First-principles data

| Formula | Symmetry | System | Method | Formation energy from the elements [eV/atom] |
|---|---|---|---|---|
| HgIn2SiSe4S2 | #81 | - | r²SCAN+rVV10 | -0.54 |
| LuAg6ScSb4S12 | R3 | - | r²SCAN+rVV10 | -0.60 |
| ScReO5 | Pnma | - | DFT-r2SCAN | -2.40 |
| ScNb3C4 | #65 | - | DFT-r2SCAN | -0.73 |
| ZnBeSe2 | #31 | - | r²SCAN+rVV10 | -0.85 |
| Hf15TaGe16 | #8 | - | DFT-r2SCAN | -0.65 |
| MgZn2-type ScTc2 | - | - | DFT-r2SCAN | -0.33 |
| vaterite-type lutetium orthoborate | #15 | - | DFT-r2SCAN | -3.33 |
| chromium diarsenide | #12 | non-spin-polarized | DFT-r2SCAN | -0.02 |
| Hf2In2N | P-3m1 | - | DFT-r2SCAN | -0.82 |
| Zr3TiSb5 | #193 | - | DFT-r2SCAN | -0.51 |
| V3Ni10Ga | C2/m | - | DFT-r2SCAN | -0.23 |